r²SCAN gives hexagonal ErCo3B2 (P6/mmm) an electric field gradient Vzz at Co of 4.47 ×10²¹ V/m², a cobalt electric field gradient (EFG) asymmetry parameter of 0.56, a size of the Co NMR quadrupolar coupling CQ of 45.4 MHz, a highest Co NQR frequency of 9.41 MHz, an electric field gradient Vzz at B of -0.25 ×10²¹ V/m² and a boron electric field gradient (EFG) asymmetry parameter of 0.04.

r2SCAN+rVV10 predicts that monoclinic AsSe6IF6 (P2/c) has an electric field gradient Vzz at As of 0.96 ×10²¹ V/m², an arsenic electric field gradient (EFG) asymmetry parameter of 0.56, a size of the As NMR quadrupolar coupling CQ of 7.25 MHz, a highest As NQR frequency of 3.81 MHz, an electric field gradient Vzz at I of 142 ×10²¹ V/m² and an iodine electric field gradient (EFG) asymmetry parameter of 0.06.

r2SCAN+rVV10 gives tetragonal AcCdBiO (P4/nmm) an electric field gradient Vzz at Ac of 30.5 ×10²¹ V/m², an actinium electric field gradient (EFG) asymmetry parameter of 0.00, an electric field gradient Vzz at Cd of -2.52 ×10²¹ V/m², a cadmium electric field gradient (EFG) asymmetry parameter of 0.00, an electric field gradient Vzz at Bi of 25.2 ×10²¹ V/m² and a bismuth electric field gradient (EFG) asymmetry parameter of 0.00.

r²SCAN gives rhombohedral Rb4Sr3UO8 (R-3m) an electric field gradient Vzz at Sr of 14.5 ×10²¹ V/m², a strontium electric field gradient (EFG) asymmetry parameter of 0.64, a size of the Sr NMR quadrupolar coupling CQ of 107 MHz, a highest Sr NQR frequency of 17.2 MHz, an electric field gradient Vzz at U of 25.8 ×10²¹ V/m² and a uranium electric field gradient (EFG) asymmetry parameter of 0.00.

r²SCAN predicts that tetragonal Pd4CuGaAs (P4/mmm) has an electric field gradient Vzz at Cu of -0.55 ×10²¹ V/m², a copper electric field gradient (EFG) asymmetry parameter of 0.00, a size of the Cu NMR quadrupolar coupling CQ of 2.95 MHz, a highest Cu NQR frequency of 1.47 MHz, an electric field gradient Vzz at Ga of -2.62 ×10²¹ V/m² and a gallium electric field gradient (EFG) asymmetry parameter of 0.00.

r2SCAN+rVV10 predicts that rhombohedral TaBSe (R-3m) has an electric field gradient Vzz at Ta of -11.7 ×10²¹ V/m², a tantalum electric field gradient (EFG) asymmetry parameter of 0.00, a size of the Ta NMR quadrupolar coupling CQ of 899 MHz, a highest Ta NQR frequency of 193 MHz, an electric field gradient Vzz at B of -0.46 ×10²¹ V/m² and a boron electric field gradient (EFG) asymmetry parameter of 0.00.

r²SCAN predicts that MgSnO3 (R3c) has an electric field gradient Vzz at Mg of 0.80 ×10²¹ V/m², a magnesium electric field gradient (EFG) asymmetry parameter of 0.00, a size of the Mg NMR quadrupolar coupling CQ of 3.87 MHz, a highest Mg NQR frequency of 1.16 MHz, an electric field gradient Vzz at Sn of 2.49 ×10²¹ V/m² and a tin electric field gradient (EFG) asymmetry parameter of 0.00.

r²SCAN gives cubic Fr4NaHg3F12 (Im-3m) an electric field gradient Vzz at Fr of -1.85 ×10²¹ V/m², a francium electric field gradient (EFG) asymmetry parameter of 0.00 and an electric field gradient Vzz at Na of 0.00 ×10²¹ V/m².